DFT results

Mo2 Ti2 V1, thin (0001)-oriented layer, film thickness ~14 Å, plane indexed on the ordered lattice / HSE / near-Fermi-level density of states (DOS, window half-width ≈ 0.2 eV): 0.825 states/eV per atom
monoclinic C5 Ge7 in Cm / r²SCAN (remark: doubtful) / near-Fermi-level density of states (DOS, window half-width ≈ 0.4 eV): 0.109 states/eV per atom
rhombohedral Bi6 Mo1 O12 in R-3 / GGA-PBEsol / static k value: 83.9
hexagonal Al1 In1 Mg4 Pt2 in P-6m2, zinc at the indium position ($\mathrm{Zn_{In}}$), sublattice concentration 1/4 / vdW-DF (remark: doubtful: it includes the strain energy of another functional's geometry) / energy of substitution: -0.50 eV
tetragonal Ag3 Ga1 Pd4 (100) in I4/mmm, 10.4-Å-thick slab / HSEsol / near-Fermi-level density of states (DOS, window half-width ≈ 0.2 eV): 0.197 states/eV per atom
orthorhombic B1 P1 Ru2 Y1 in Cmcm / LDA / near-Fermi-level density of states (DOS, window half-width ≈ 0.4 eV): 0.548 states/eV per atom
SrIrGaO6 in P312, Zn substituting for Ga, 1 in 6 / r²SCAN / near-Fermi-level density of states (DOS, window half-width ≈ 0.4 eV): 0.623 states/eV per atom
tetragonal Ag2 B1 Ba1 Se4 (100) in I-42m, 17.0-Å-thick slab / HISS / near-Fermi-level density of states (DOS, window half-width ≈ 0.2 eV): 0.290 states/eV per atom
rhombohedral H1 K1 S1 (11-20) in R3m, 9.8-Å-thick slab / GGA-PBEsol (remark: doubtful: this method may have relaxed the cell to another structure than the given one) / electron affinity (EA): 1.61 eV
trigonal Al1 N6 Sc5 in P-3m1, neutral vacant nitrogen site ($\mathrm{Va_{N}}$) (site 3 of 3), 48-atom cell, chemical potentials of the pure elements / r²SCAN / E$_f$: 4.11 eV
rock-salt InAs, sodium at the indium position ($\mathrm{Na_{In}}$), sublattice concentration 1/16 / GGA-PBEsol / near-Fermi-level density of states (DOS, window half-width ≈ 0.4 eV): 0.541 states/eV per atom
tetragonal Al5 Rh4 Ta1 in P4/mmm, zinc at the aluminum position ($\mathrm{Zn_{Al}}$) (site 1 of 3), sublattice concentration 1/20 / PBEsol+DMFT / highest long-lived on-site d-electron moment in the paramagnetic (PM) phase: 0.055 μ_B / largest instantaneous d-shell magnetic moment: 1.116 μ_B
monoclinic Cr1 N6 Ti4 V1 in C2/m, neutral vacant titanium site ($\mathrm{Va_{Ti}}$) (site 2 of 2), 24-atom cell, chemical potentials of the pure elements / SevenNet-0 (machine-learned potential) / E$_f$: 3.48 eV
FeCo4Pt5 in Pmmm, neutral Pt vacancy (site 2 of 3), 40-atom cell / SOGGA / near-Fermi-level density of states (DOS, window half-width ≈ 0.4 eV): 1.162 states/eV per atom / DOS spin polarization near E$_F$: -58.62 % / M$_{tot}$ per cell: 49.52 μ_B / largest local spin magnetic moment μ$_{spin}$: 3.002 μ_B
cubic Br6 Cr1 Cs2 K1 in Fm-3m / r²SCAN / magnetic moment per atom: 0.30 μB/atom
tetragonal ordered Ta$_{0.625}$Nb$_{0.375}$C in P4/mmm, neutral vacant carbon site ($\mathrm{Va_{C}}$) (site 4 of 4), 32-atom cell, chemical potentials of the pure elements / r²SCAN (remark: doubtful) / E$_f$: 0.83 eV